DFT results

Q: What does HSE give for LaNaO4V [P4/nmm, no. 129] (-2.25% [001] uniaxial strain, lateral dimensions fixed) (remark: not the ground state)?
A: The calculated electronic band gap is 2.4 eV.

Task: estimate the rVV10 result for PtTe [R-3m, no. 166] (under biaxial strain of +1.6% in the (0001) plane).
Answer: N(E) within ~0.2 eV of EF 0.524 states/eV per atom, avg. Fermi velocity vF 7.242 10⁵ m/s, strain energy 5.380 meV atom⁻¹ and half-trace of the in-plane stress tensor (compression negative) 2.167 GPa